1. Ba2NbS6Ti in P-6m2: r2SCAN+rVV10 formation energy -1.89 eV/atom
2. CsMnO4Si in R-3m: r2SCAN+U formation energy -2.36 eV/atom
3. BeAl2O4 in P-3m1: r2SCAN formation energy -3.18 eV/atom; vs observed: BeAl2O4 (Pnma): formation enthalpy -2301 kJ/mol (298 K)
4. YIn2N3 in Cmc21: r2SCAN formation energy -0.64 eV/atom
5. Li2LuO4Y in P21/m: HSE06 formation energy -3.04 eV/atom
6. TiO2 in R-3m: r2SCAN formation energy -3.16 eV/atom; vs observed: TiO2 (TiO2 type): formation enthalpy -945 kJ/mol, or -3.26 eV/atom
7. simple hexagonal tin: r2SCAN+rVV10 formation energy 0.08 eV/atom; vs observed: Sn (gray, Fd-3m): formation enthalpy -2.1 kJ/mol, or -0.0218 eV/atom (298 K, relative to white Sn)
8. Sr2CrO4 in Fd-3m: r2SCAN+U formation energy -2.53 eV/atom
9. Au3Ca2Zn14 in R-3m: r2SCAN formation energy -0.27 eV/atom
10. AlK2NbO5 in P-6m2: PBEsol formation energy -2.56 eV/atom
11. F2OPbZn in Cmcm: r2SCAN+rVV10 formation energy -2.13 eV/atom
12. AgH5KRb2 in I4/mcm: r2SCAN formation energy -0.06 eV/atom
13. MgAl2C3 in P-3m1: HSE06 formation energy 0.10 eV/atom
14. C3Cr2Y2 in C2/m: PBE formation energy -0.33 eV/atom
15. Ba2YCu2CoO7 in Pmmm: r2SCAN formation energy -2.15 eV/atom
16. Ni2O13V4 in C2/m: r2SCAN+U formation energy -1.88 eV/atom
17. MgPd4ScSi4 in P4/mmm, spin-restricted: r2SCAN formation energy -0.67 eV/atom
18. ClP6Tl in P1: r2SCAN formation energy -0.25 eV/atom
19. V3O5F in Pmn21: PBE formation energy -2.45 eV/atom
20. Ba2LaO6Os in R-3: r2SCAN formation energy -2.68 eV/atom
21. SrSeO3 in P213: r2SCAN formation energy -2.00 eV/atom; vs observed: SrSeO3 (phase not stated): formation enthalpy -250.4 kcal/mol (298 K)
22. Li4Ni3O8Sn in C2/m: r2SCAN+U formation energy -1.69 eV/atom
23. NiFe(PO4)F in C2/c: PBE+U formation energy -2.17 eV/atom
24. Ba2HfTiO6 in Amm2: r2SCAN formation energy -3.53 eV/atom